First-principles data

| Formula | Case | Functional | Remark | Result |
|---|---|---|---|---|
| cleavage of the Si–Si bond in the Si cluster model SiF3-SiH2SiH3 by aqueous F⁻ | with 3 extra explicit water molecules and 1 M etchant, via an associative route | ωB97M-V/C-PCM//B3LYP-D4 | this method missed its lab check | ΔG for forming the first intermediate, an adduct, from the separate reactants at 25 °C -27.8 kJ/mol; Gibbs free energy of TS2 (Si–O bond formation) relative to the separated reactants at 25 °C -14.0 kJ/mol; G_rel of intermediate 2 (adduct, 25 °C, reference: reactants at infinite separation) -16.1 kJ/mol; relative Gibbs energy of transition state 3 (separated reactants = 0), Si–Si bond cleavage, 25 °C 35.9 kJ/mol; ΔG(INT3) vs. separated reactants (bond broken, new group on the center, 25 °C) 13.9 kJ/mol; relative Gibbs energy of TS4 (2 H transfers, 25 °C, separated reactants taken as zero) 16.1 kJ/mol |
| cleavage of the Si–As bond between SiF3 and AsH2 by HF2⁻ (aq), cluster model of arsenic-doped Si | with 3 extra explicit water molecules and 1 M etchant, via an associative route | LC-ωPBE-D3(BJ)/SMD//B3LYP-D4 | this method missed its lab check | ΔG for forming the first intermediate, an adduct, from the separate reactants at 25 °C -6.2 kJ/mol; G_rel of the second TS (H transfer and Si–F bond formation, 25 °C, zero at the isolated reactants) 15.3 kJ/mol; G_rel of intermediate 2 (adduct, 25 °C, reference: reactants at infinite separation) -3.5 kJ/mol; Gibbs energy ΔG at 25 °C of the third TS referenced to the separated reactants (Si–As bond rupture accompanied by 2 hydrogen transfers) 1.5 kJ/mol; G_rel of the product complex (25 °C, reference: infinitely separated reactants) -111.6 kJ/mol |